Computed values

CHCHO adsorbed on the Ru(0001) surface by RPBE//rev-vdW-DF2 (remark: the same calculation in rev-vdW-DF2 missed its lab check) -> formation energy E_f with respect to gaseous CH4, H2O and H2 2.82 eV
O_i in a melt-quenched a-InGaZnO4 model, dT/dt = -270 K/ps during the quench, at a site where it rests at charge 0 as a peroxide ion, with O bonded to In at 2.18 Å, In at 2.21 Å, and O bonded to In at 2.11 Å, Fermi level at the conduction band minimum, against ½O2 by HISS (remark: a learned potential made the glass; not checked against measurements, and a related check on crystals missed; one site in one model) -> E^f (q = 0) 0.78 eV, E^f (q = -2) -1.54 eV
CH2C(C)O adsorbed on the Mo(111) surface by rev-vdW-DF2 (remark: this method missed its lab check) -> formation energy E_f with respect to gaseous CH4, H2O and H2 1.77 eV